{"formula": "amorphous Ru36W54N10 (a-Ru36W54N10)", "case": "generated by the melt-quench method, ionic motion neglected", "xc": "r2SCAN + Kubo-Greenwood on PBEsol geometries", "remark": "this method missed its lab check on glasses; a learned potential made the glass", "residual resistivity ρ0 [μΩ-cm]": 137}
{"formula": "antipolar orthorhombic Pbca Hf0.5Zr0.5O2 with cation fractions of 3.12% strontium and 3.12% tungsten", "case": "cell and ions relaxed to zero stress, single Hf15Zr15SrWO64 SQS cell", "xc": "r2SCAN+rVV10", "average effective coordination number of Sr": 6.8, "average length of bonds to Sr [Å]": 2.390, "average effective coordination number of Hf": 6.8, "average length of bonds to Hf [Å]": 2.135, "average effective coordination number of Zr": 6.7, "average length of bonds to Zr [Å]": 2.146}